Simulation summary

r²SCAN predicts that Ba2TaMoO6 (space group Cmcm) has a net spin moment of 0.00 μB/atom.
r2SCAN+rVV10 gives Tl2YAgTe3 (space group P2_1/m) a net spin moment of 0.00 μB/atom.
r²SCAN gives disodium tellurite (Na2TeO3) (space group Cmc2_1) a net spin moment of 0.00 μB/atom.
r2SCAN+rVV10 gives LiTaOCl4 (space group I-4) a net spin moment of 0.00 μB/atom.
r²SCAN gives Li5NiN2 (space group P6/mmm) a net spin moment of 0.12 μB/atom.
r²SCAN gives Ba3GaSnH5 (space group R3m) a net spin moment of 0.00 μB/atom.
r²SCAN gives STO (SrTiO3) (space group R-3c) a net spin moment of 0.00 μB/atom.
r2SCAN+U gives VTcCl4F2 (space group C2/m) a net spin moment of 0.00 μB/atom.